Calculated properties

formula; space group; system; functional; remark; result
yavapaiite-type BaHfP₂O₈; -; S-for-P substitution; the study of a defect in HSE06 (on r2SCAN's structures); -; "EC − ED of the dopant (HSE06) 2.08 eV; HSE06 acceptor ionisation energy of the defect, measured from the top of the valence band 4.74 eV; deepest defect transition level measured from the nearer of the VBM and CBM (HSE06) 2.08 eV"
Sr₂P₂S₆; P2₁/c; Cl-for-S substitution; the study of a defect in HSE06 (with r2SCAN+rVV10's lattice and size correction); -; "EC − ED of the dopant (HSE06) 2.20 eV; HSE06 acceptor ionisation energy of the defect, measured from the top of the valence band 2.11 eV; deepest defect transition level measured from the nearer of the VBM and CBM (HSE06) 2.11 eV"
Cs2Rb3Sr2Ta2O8F3; P-1; Ba on Rb's site; a hydrogen-like model (on r2SCAN's band mass); a hydrogen-like estimate; "EC − ED of the dopant (HSE06) 0.05 eV; deepest defect transition level measured from the nearer of the VBM and CBM (HSE06) 0.05 eV"
PbZn₂P₂O₈; P2₁/c; F-for-O substitution; the study of a defect in HSE06 (on r2SCAN's structures); -; "EC − ED of the dopant (HSE06) 2.01 eV; HSE06 acceptor ionisation energy of the defect, measured from the top of the valence band 3.87 eV; deepest defect transition level measured from the nearer of the VBM and CBM (HSE06) 2.01 eV"
TaSrNa₃O₅; P1̄; Ca-for-Na substitution; the study of a defect in HSE06 (with r2SCAN's lattice and size correction); -; "EC − ED of the dopant (HSE06) 0.66 eV; HSE06 acceptor ionisation energy of the defect, measured from the top of the valence band 5.15 eV; deepest defect transition level measured from the nearer of the VBM and CBM (HSE06) 0.66 eV"
LiGeSiN₃; Cc; Mg-for-Li substitution; the study of a defect in HSE06 (with r2SCAN's lattice and size correction); -; "EC − ED of the dopant (HSE06) 0.59 eV; HSE06 acceptor ionisation energy of the defect, measured from the top of the valence band 4.87 eV; deepest defect transition level measured from the nearer of the VBM and CBM (HSE06) 0.59 eV"
Y2(AsO4)(PO4); I-4m2; Zr on Y's site; the study of a defect in HSE06 (on r2SCAN's structures); -; "EC − ED of the dopant (HSE06) 2.10 eV; HSE06 acceptor ionisation energy of the defect, measured from the top of the valence band 4.43 eV; deepest defect transition level measured from the nearer of the VBM and CBM (HSE06) 2.10 eV"
Li2AlF5; Cmcm; Mg on Li's site; the study of a defect in HSE06 (with r2SCAN's lattice and size correction); -; "EC − ED of the dopant (HSE06) 1.47 eV; HSE06 acceptor ionisation energy of the defect, measured from the top of the valence band 8.56 eV; deepest defect transition level measured from the nearer of the VBM and CBM (HSE06) 1.47 eV"